First-principles data

Within HSE06 hybrid DFT, ordered Ba0.5Sr0.5PdTe (Pc, no. 7) is found to have a volume of 28.3 A^3/atom.